Calculated properties

Task: estimate the hybrid DFT (HSE06) result for BaSrLaRuO6 (space group R3) (remark: not the ground state).
Answer: frequency of the lowest Γ-point optical mode (negative values denote imaginary frequencies) 83.44 cm-1

Task: estimate the r2SCAN+D3(BJ)-ATM result for orthorhombic Al1 As2 Ga3 P2 (space group Fmm2) (+3.6% shear strain between [010] and [001]).
Answer: orientationally averaged electronic relative permittivity εr,∞ 9.635 and isotropically averaged refractive index n(λ → ∞) 3.104